{"formula": "C₃N₂Ti₆", "sg": "C2/m", "case": "-3% biaxial strain in the (010) plane", "xc": "HSE06", "N(E) within ~0.4 eV of E_F [states/eV per atom]": 0.259}
{"formula": "FeMn₅Ni₆", "sg": "C2/m", "xc": "HSE06", "remark": "doubtful: it relaxed to a cell whose proportions differ from the given one's by over 8%", "N(E) within ~0.4 eV of E_F [states/eV per atom]": 0.226, "spin polarization near E_F [%]": -5.09, "highest spin moment of any atom [Bohr magnetons]": 4.056}
{"formula": "ordered Hf₁.₅Zr₀.₅C", "sg": "C2/m", "xc": "AM05", "N(E) within ~0.4 eV of E_F [states/eV per atom]": 0.539}
{"formula": "C₂N₂Ti₅W₃", "sg": "C2", "xc": "AM05", "N(E) within ~0.4 eV of E_F [states/eV per atom]": 0.601}